Computed values

| Crystal | Theory | Remark | Result |
|---|---|---|---|
| a-PbO-GeO₂-Bi₂O₃-Nb₂O₅ (molar ratio 50.3:29.9:12.6:7.2) | r2SCAN+rVV10 | a learned potential made the glass | Cahill-Pohl minimum thermal conductivity at 300 K 0.46 W/(m K); Cahill-Pohl minimum thermal conductivity at high temperature 0.47 W/(m K); longitudinal speed of sound 2.74 km/s; transverse speed of sound 1.45 km/s |
| a-Si₀.₆₃Al₀.₃₇O₁.₃₄N₀.₃₁ | r2SCAN with HSE06's shift | a learned potential made the glass | calculated Tauc gap 5.844 eV; refractive index at 633 nm 1.633 |